Simulation summary

1. WOCl4 adsorbed on Si-terminated tetragonal WSi2(112): rev-vdW-DF2 (remark: some starts fell apart, so it may be short-lived) shortest interfacial W–Si bond, adsorbate W to surface Si 2.53 Å, shortest bond between an W atom of the adsorbate and an W atom of the surface 3.40 Å, shortest interfacial Cl–Si bond, adsorbate Cl to surface Si 2.17 Å, shortest interfacial O–Si bond, adsorbate O to surface Si 1.75 Å, length of the longest W-Cl bond within the adsorbed species 2.78 Å, W–O bond length in the adsorbate 1.84 Å